DFT results

Q: What does r2SCAN+rVV10 give for an As dopant on a N site (As_N) (next to 2 Si and 2 Sn) in Sn3GeSi2N8 (space group R3m) (1/16 substitution)?
A: The energy of substitution is 3.41 eV.

Task: estimate the MACE-MPA-0+D3(BJ) (machine-learned potential) result for a Cd dopant on a Zn site (Cd_Zn) in ilmenite-type zinc metagermanate (1/8 substitution).
Answer: energy of substitution 0.86 eV

Task: estimate the PET-OMAD-S (machine-learned potential) result for a Na dopant on an Ag site (Na_Ag) (site 2 of 2) in silver thioarsenate (space group Pmn21) (1/12 substitution).
Answer: energy of substitution -1.59 eV

Q: What does r2SCAN meta-GGA give for a Sn dopant on a Ga site (Sn_Ga) in Zr6CuGa2 (space group P31m) (1/12 substitution)?
A: The energy of substitution is -0.17 eV.

Task: estimate the r2SCAN meta-GGA result for an Ir dopant on a Co site (Ir_Co) in TaRuCoAl (space group F-43m) (1/8 substitution).
Answer: energy of substitution -1.03 eV

Task: estimate the MACE-MPA-0 (machine-learned potential) result for Sb substituting for Si (4-fold site) in Zr2NiSi2 (space group C2/m) (1 in 12).
Answer: energy of substitution 1.32 eV

Q: What does MS0 give for a Sb dopant on a Ni site (Sb_Ni) in nickel cobalt sulfide (space group I41/amd) (1/4 substitution) (remark: doubtful: it includes the strain energy of another functional's geometry)?
A: The energy of substitution is 1.50 eV.

Task: estimate the r2SCAN+SOC result for a Cl dopant on a Se site (Cl_Se) (next to 4 Ca) in BaCa2MgSe4 (space group Cmcm) (1/16 substitution) (remark: doubtful: it includes the strain energy of another functional's geometry).
Answer: energy of substitution 0.37 eV

Task: estimate the WC result for a N dopant on a S site (N_S) in Y2TeS (space group P63/mmc) (1/8 substitution) (remark: doubtful: it includes the strain energy of another functional's geometry).
Answer: energy of substitution 1.01 eV

Q: What does HSE06 hybrid DFT give for Zn substituting for Ga (next to 1 As and 3 P) in In4Ga2P3As3 (space group Pm) (1 in 4) (remark: doubtful: it includes the strain energy of another functional's geometry)?
A: The energy of substitution is 0.92 eV.

Task: estimate the HSE06 hybrid DFT result for V substituting for Se in Li4SeO5 (space group C2/c) (1 in 4) (remark: doubtful: it includes the strain energy of another functional's geometry).
Answer: energy of substitution -4.31 eV

Task: estimate the r2SCAN meta-GGA result for a P dopant on a C site (P_C) (next to 3 Hf and 3 Zr) in Hf2Zr3C2N3 (space group R3m) (1/8 substitution).
Answer: energy of substitution 1.31 eV

Task: estimate the DFT-LDA result for an As dopant on a S site (As_S) (next to 3 W) in W3VS6Se2 (space group Imm2) (1/12 substitution) (remark: doubtful: it includes the strain energy of another functional's geometry).
Answer: energy of substitution 2.53 eV

Q: What does HSE06 hybrid DFT give for Zr substituting for Ti in Ti3IrPdIn3 (space group P-6) (1 in 9)?
A: The energy of substitution is -0.43 eV.

Q: What does SevenNet-l3i5 (machine-learned potential) give for an Ag dopant on a Pt site (Ag_Pt) (11-fold site) in Pt7ZnSi2 (space group I4/mmm) (1/21 substitution)?
A: The energy of substitution is 0.80 eV.

Q: What does PET-MAD-S 1.6 (machine-learned potential) give for Hf substituting for Ti (next to 4 Co, 4 Mo and 6 Ti) in Ti4MoCo3 (space group P4/mmm) (1 in 16)?
A: The energy of substitution is 0.36 eV.

Q: What does r2SCAN meta-GGA give for a Ru dopant on a Cu site (Ru_Cu) in stannite Cu2HgSnSe4 (1/8 substitution)?
A: The energy of substitution is 2.20 eV.

Task: estimate the vdW-DF-cx result for a Pd dopant on a Co site (Pd_Co) (site 4 of 4) in Co8Ge5Si3 (space group R3) (1/16 substitution) (remark: doubtful: it includes the strain energy of another functional's geometry).
Answer: energy of substitution 0.29 eV

Task: estimate the DFT-LDA result for a Cd dopant on a Ga site (Cd_Ga) in Ag6ZnGa (space group P4/mmm) (1/4 substitution) (remark: doubtful: it includes the strain energy of another functional's geometry).
Answer: energy of substitution -0.12 eV

Q: What does HSE06 hybrid DFT give for a Ge dopant on a Pd site (Ge_Pd) in palladium diselenide (space group Pa-3) (1/8 substitution)?
A: The energy of substitution is 1.09 eV.

Task: estimate the PET-OMat-S (machine-learned potential) result for a Ni dopant on a Co site (Ni_Co) in L12 TaCo3 (space group Pm-3m) (1/24 substitution).
Answer: energy of substitution -0.18 eV

Q: What does SCAN+rVV10 give for Se substituting for S (6-fold site) in Sc6ZrS8 (space group Fm-3m) (1 in 32) (remark: doubtful: it includes the strain energy of another functional's geometry)?
A: The energy of substitution is 0.91 eV.

Q: What does PET-OMat-S (machine-learned potential) give for a P dopant on a Te site (P_Te) (site 1 of 3) in Cd2Hg2STe3 (space group Pmm2) (1/12 substitution)?
A: The energy of substitution is 1.00 eV.

Q: What does r2SCAN+SOC give for In substituting for Zn in K2ZnGe2O6 (space group C2221) (1 in 4) (remark: doubtful: it includes the strain energy of another functional's geometry)?
A: The energy of substitution is 1.70 eV.

Q: What does DFT (PBEsol) give for a Se dopant on a Te site (Se_Te) (next to 1 Be) in BeCd4Te5 (space group Cm) (1/15 substitution)?
A: The energy of substitution is -0.43 eV.

Q: What does AM05 give for a Se dopant on a S site (Se_S) in Cs3KS2 (space group P-4m2) (1/8 substitution) (remark: doubtful: it includes the strain energy of another functional's geometry)?
A: The energy of substitution is -0.20 eV.

Q: What does DFT-LDA give for a Ba dopant on a La site (Ba_La) in Rb2LaOsO6 (space group Fm-3m) (1/4 substitution) (remark: doubtful: it includes the strain energy of another functional's geometry)?
A: The energy of substitution is 3.12 eV.

Task: estimate the DFT-LDA result for Sb substituting for Ge in SiGe (space group Pnnm) (1 in 16) (remark: doubtful: it includes the strain energy of another functional's geometry).
Answer: energy of substitution 0.97 eV

Task: estimate the r2SCAN meta-GGA result for a Zr dopant on a Hf site (Zr_Hf) in Ca3HfPd4 (space group P4/mmm) (1/4 substitution).
Answer: energy of substitution 0.01 eV

Task: estimate the PET-OMAD-S (machine-learned potential) result for Ga substituting for Cu in delafossite CuAlO2 (space group R-3m) (1 in 7).
Answer: energy of substitution 0.15 eV

Task: estimate the optB88-vdW result for a Sn dopant on an As site (Sn_As) in lanthanum arsenate (space group I41/a) (1/4 substitution) (remark: doubtful: it includes the strain energy of another functional's geometry).
Answer: energy of substitution 1.65 eV

Q: What does BLYP give for a Sr dopant on an Y site (Sr_Y) in LaYOs4 (space group F-43m) (1/4 substitution) (remark: doubtful: it includes the strain energy of another functional's geometry)?
A: The energy of substitution is 1.24 eV.